Simulation summary

At the ωB97X-D3(BJ) level, the product complex of the gas-phase protolysis Hf(N(CH3)2)4 + (CH3)2NNH2 → Hf(CH3N(CH3)NH)(N(CH3)2)3 + HN(CH3)2 (singlet) shows a distance between the H and N atoms that become bonded in the reaction of 1.01 Å and a Mayer bond order of the new H–N bond made by the reaction of 0.93.